DFT (PBE) gives Cd3NiS4 (space group Amm2, #38) a ΔH_f of -0.4 eV atom⁻¹.
DFT-LDA predicts that lithium tellurite (space group Cc, #9) (-1% biaxial strain in the (100) plane) has an electron effective mass of 1.06 m_e.